First-principles data

With r²SCAN, we obtain for Ti₃Ni₄Al₂ [I4/mmm] an E_f of -0.5 eV/atom. Calculations on InSb₃Te₆ [P2₁/m] with r2SCAN+rVV10 yield an E_f of -0.1 eV/atom. With HSE, we obtain for Ca₄ZnO₅ [C2/m] an E_f of -2.6 eV/atom. With r²SCAN, we obtain for HfTi₃N [Pmn2₁] an E_f of -0.8 eV/atom.